DFT results

formula	system	theory	remark	result
clean TiN(100)	reaction EtSH → SEt* + H* (by S-H scission, on the surface's metal atoms; EtSH = ethanethiol), cell footprint 1.16 nm²	optB88-vdW//r2SCAN+rVV10	r2SCAN+rVV10 missed its lab check on barriers; a structure isn't fully relaxed	E<sub>TS</sub> − E<sub>IS</sub>, with the adsorbed state as initial state (IS) 0.64 eV; E<sub>TS</sub> − E(separated reactants) -0.20 eV
a-HfO<sub>2</sub> slab with 6.7 surface OH per nm²	reaction O-[C4H12NSi]* + Hf(NEtMe)4 → O-Hf(NEtMe)3* + [C4H12NSi]NEtMe (Hf(NEtMe)4 = tetrakis(ethylmethylamido)hafnium) at a full inhibitor layer of bis(dimethylamino)dimethylsilane (bound by SiMe2(NMe2)2 + H* → SiC4H12N* + C2H7N; 1.7 per nm²), less one molecule per cell,, cell footprint 1.19 nm²	optB88-vdW//r2SCAN+rVV10	not checked against measurements; crowded by its periodic images; from a constrained structure, not a true saddle; one patch of a glass that a learned potential made	E<sub>TS</sub> − E<sub>IS</sub>, with the adsorbed state as initial state (IS) 1.47 eV
bare α-Al2O3(0001)	ligand transfer O* + SiF4 → O-SiF3* + F*, which hands F to a top Al atom (originally bonded to 3 O), 1.37 nm² cell	ωB97M-V//r2SCAN+rVV10	not checked against measurements; the saddle may be that of another motion	forward activation barrier starting from the adsorbed reactant 0.42 eV; transition-state energy vs. reactants at infinite separation -1.84 eV; reverse barrier 1.42 eV
Si0.5Ge0.5(100)-(2×1), with one Cl on each dimer atom	etch step (*Ge)(*Si)SiCl2 + HCl(g) → (*Si)SiCl3 + *GeH (HCl breaking the Si-Ge back bond; once the site has reacted with 1 HCl), 1.22 nm² cell	RPBE//r2SCAN+rVV10	r2SCAN+rVV10 missed its lab check on barriers; includes the strain of a crowded layer; one random arrangement of the alloy	forward activation barrier starting from the adsorbed reactant 2.03 eV; transition-state energy vs. reactants at infinite separation 2.11 eV; overall energy barrier (largest energy rise from any state to any later state) 2.11 eV
amorphous SiO<sub>2</sub> with an areal OH density of 4.1 groups/nm²	reaction O-H* + SiMe3(NC4H8) → O-SiMe3* + pyrrolidine (first ligand exchange), cell cross-section 1.45 nm² parallel to the surface	RPBE//r2SCAN+rVV10	r2SCAN+rVV10 missed its lab check on barriers; a barrierless path may exist; one patch of a glass that a learned potential made; the saddle covers only part of the step	activation barrier from an intermediate 0.88 eV; saddle-point energy relative to the separated reactants 0.73 eV; backward barrier from the adsorbed products 1.53 eV; overall reaction barrier, maximum energy rise from any state to a subsequent state, including product desorption 0.88 eV
clean Mo(110) surface	reaction acetone → C3H5O* + H* (by C-H scission), cell footprint 1.12 nm²	r2SCAN+rVV10	this method missed its lab check on barriers; the adsorbed molecule has a nearly broken bond	E<sub>TS</sub> − E<sub>IS</sub>, with the adsorbed state as initial state (IS) 0.41 eV
otherwise H-covered Ge(110)	reaction Ge2H6(g) → GeH3* + GeH3* (dissociative adsorption) at two bonded surface atoms (bare Ge and bare Ge), 1.36 nm² cell	rev-vdW-DF2//r2SCAN+rVV10	r2SCAN+rVV10 missed its lab check on barriers	surface reaction barrier from the adsorbed reactant, E<sub>act</sub> 0.82 eV; saddle-point energy relative to the separated reactants 0.44 eV; overall activation energy, largest rise from any state to a later one 0.82 eV
silicon (100) surface in the 2×1 reconstruction with one chlorine atom at each end of every dimer	etch step (*Si)2(*SiCl)SiCl + HCl(g) → (*Si)(*SiCl)SiCl2 + *SiH (HCl breaking the Si-Si back bond; biaxially strained by -2%), computational cell spanning 1.14 nm² in the surface plane	RPBE//r2SCAN+rVV10	r2SCAN+rVV10 missed its lab check on barriers; a higher saddle may lie on the way; a lower path may exist	E(TS) − E(adsorbed reactants) 2.40 eV; relative TS energy (separated reactants = 0) 2.47 eV; reverse barrier 1.34 eV; overall activation energy (maximum energy increase from any state to any subsequent state) 2.47 eV
Pt(111) with its terrace covered by 3.7 F per nm²	etch step *PtF4 + *F → PtF5(g) (the Pt is an adatom, and takes F from the terrace), simulation cell with a 1.07 nm² cross-section parallel to the surface	RPBE//r2SCAN+rVV10	not checked against measurements; its electronic state is in doubt; other bonds change too	reaction barrier 1.23 eV; backward barrier from the adsorbed product state 1.19 eV
clean amorphous InGaZnO<sub>4</sub> surface	etch step Br2(g) → Br (on 1 In and 1 Zn) + Br (on 1 O) (Br2 breaking its Br-Br bond), computational cell spanning 1.16 nm² in the surface plane	r2SCAN+rVV10	not checked against measurements; a lower path may exist; one patch of a glass that a learned potential made	activation barrier (from an intermediate) 0.37 eV; relative TS energy (separated reactants = 0) -1.13 eV; reverse barrier from an intermediate 0.08 eV; overall activation energy (maximum energy increase from any state to any subsequent state) 0.37 eV
clean MgO(100)	ligand transfer O* + SOCl2 → O-SOCl* + Cl*, which hands Cl to a top Mg atom (originally bonded to 5 O), simulation cell with a 1.41 nm² cross-section parallel to the surface	RPBE//r2SCAN+rVV10	not checked against measurements; a lower path may exist; its electronic state is in doubt; the ligand ends on another atom; the saddle may be that of another motion	forward activation barrier starting from the adsorbed reactant 0.76 eV; transition-state energy vs. reactants at infinite separation 0.96 eV; reverse barrier (from the adsorbed state) 1.67 eV; overall energy barrier (largest energy rise from any state to any later state) 0.96 eV
clean Ru(0001) surface	reaction EtSH → SEt* + H* (by S-H scission; EtSH = ethanethiol), cell footprint 1.01 nm²	rev-vdW-DF2//r2SCAN+rVV10	r2SCAN+rVV10 missed its lab check on barriers	E<sub>TS</sub> − E<sub>IS</sub>, with the adsorbed state as initial state (IS) 0.19 eV; E<sub>TS</sub> − E(separated reactants) -1.50 eV
bare rutile TiO2(110)	etch step Cl2(g) → Cl (on 1 O) + Cl (on 1 Ti) (Cl2 breaking its Cl-Cl bond), 1.15 nm² cell	rev-vdW-DF2//r2SCAN+rVV10	not checked against measurements; sensitive to the slab's thickness	forward activation barrier starting from the adsorbed reactant 0.57 eV; transition-state energy vs. reactants at infinite separation 0.10 eV; reverse barrier 0.66 eV; overall energy barrier (largest energy rise from any state to any later state) 0.57 eV
clean Co(0001) surface	reaction BuPO3H2 → C4H10O3P* + H* (by C-H scission; BuPO3H2 = butylphosphonic acid), cell footprint 1.47 nm²	RPBE//r2SCAN+rVV10	r2SCAN+rVV10 missed its lab check on barriers	E<sub>TS</sub> − E<sub>IS</sub>, with the adsorbed state as initial state (IS) 1.14 eV; E<sub>TS</sub> − E(separated reactants) 1.34 eV
a-Si<sub>3</sub>N<sub>4</sub> surface bearing 4.3 NH<sub>2</sub> groups and 4.3 NH groups per nm²	reaction N-H* + AlMe2(OiPr) → N-AlMe(OiPr)* + CH4 (AlMe2(OiPr) = isopropoxodimethylaluminium), cell footprint 1.16 nm²	rev-vdW-DF2//r2SCAN+rVV10	r2SCAN+rVV10 missed its lab check on barriers; its edge-sharing tetrahedra may be unusually reactive; one patch of a glass that a learned potential made; the slab has a lower form	E<sub>TS</sub> − E<sub>IS</sub>, with the adsorbed state as initial state (IS) 1.21 eV; E<sub>TS</sub> − E(separated reactants) -0.55 eV
hydroxylated wurtzite ZnO(0001) with 5.6×10¹⁴ cm⁻² bridging OH groups	reaction O-H* + ZnMe2 → O-ZnMe* + CH4 (first ligand exchange), cell cross-section 1.08 nm² parallel to the surface	ωB97M-V//r2SCAN+rVV10	r2SCAN+rVV10 missed its lab check on barriers; a higher saddle may lie on the way; the polar slab has an unscreened field; the saddle covers only a later part of the step	activation barrier from the start of the path 0.65 eV; saddle-point energy relative to the separated reactants -0.43 eV; backward barrier from the adsorbed products 1.02 eV